We ran HISS on the complex formed by H in an interstitial position and La on the Hf site in monoclinic hafnium dioxide [#14] (net spin moment: 1 μB for charge +1, 0 μB for charge 0, metastable defect configuration for charge 0) and found that its configuration-coordinate difference ΔQ between the q = +1 and q = 0 equilibrium geometries is 3.61 amu^½ Å and its largest single-atom relaxation between charge states +1 and 0 is 0.22 angstrom.